Computed values

compound; theory; E_vac − E_CBM [eV]
⅓ CN + ⅓ H + ⅓ SiH3 on the C face of 3C-SiC(111) at +0.8% strain; our DFT code (r2SCAN); 5.82
Si(111) surface with 2/3 ML of H and 1/3 ML of Cl at a strain of −3%; VASP (HSE06); 4.43